First-principles data

[optB88-vdW] NTe (Cmcm, no. 63): calculated electronic band gap = 0.00 eV
[HSE06] SiO2 (P1), -1% uniaxial strain along [100] (remark: doubtful): direction-averaged hole mass mh (harmonic mean) = 4.409 m₀
[vdW-DF2] CrPt₄CoP (P4/mmm, no. 123): electronic DOS in a window of about ±0.2 eV centered on the Fermi energy = 1.125 states/eV per atom, spin polarization near the Fermi level = 34.14 %, max. atomic spin moment ms = 2.514 μB
[mBEEF] TiTaFeCo (F4̄3m, no. 216), ε_biax = -3% in the (001) plane (remark: doubtful): volume per atom = 13.1 A^3/atom
[r²SCAN+rVV10] ZrSnSSe3 (Cm): volume per atom = 25.6 A^3/atom
[BLYP] ScInO₃ (P2/m, no. 10) (remark: doubtful: it includes the strain energy of another functional's geometry): formation energy per atom = -2.47 eV/atom
[PBEsol] ordered In₀.₂₅Ga₀.₇₅P (P3m1, no. 156): volume per atom = 21.3 A^3/atom
[GLLB-SC] ZnMgSe2 (Pmc21): calculated electronic band gap = 3.37 eV
[vdW-DF-C09] LuCuO₂ (R3̄m, no. 166): K0 = 132 GPa
[r²SCAN+SOC] Nb₃B₂ (P4/mbm, no. 127): formation energy per atom = -0.72 eV/atom
[r2SCAN] Bi₁₂HfO₂₀ (I23, no. 197), ε_biax = +3.6% in the (001) plane: electron effective mass = 0.58 m₀
[PET-OMat-S (machine-learned potential)] Fe₂CoPd (Cmmm, no. 65), ε_biax = +0.5% in the (001) plane: volume per atom = 12.8 A^3/atom
[PET-OMat-S (machine-learned potential)] NbWMo₂Co₁₂ (P6̄m2, no. 187): C44 = 109.8 GPa, Hill-averaged Poisson ratio = 0.272, longitudinal acoustic velocity (polycrystalline average) = 6.133 km/s, polycrystalline transverse sound velocity = 3.434 km/s, Debye temperature (elastic) = 502.5 K
[HSE06] Cs₂AuBi (Cmcm, no. 63), ε_biax = +1.5% in the (100) plane: calculated direct gap Eg,dir = 1.202 eV, direction-averaged hole mass mh (harmonic mean) = 1.308 m₀, strain energy = 1.742 meV per atom, average in-plane normal stress (+ tensile, − compressive) = 0.396 GPa
[PBEsol] Ca₂HfSc₃Ir₄ (C222, no. 21): calculated electronic band gap = 0.00 eV
[PBEsol] SrLa₃Mg₄ (I4/mmm, no. 139): volume per atom = 31.0 A^3/atom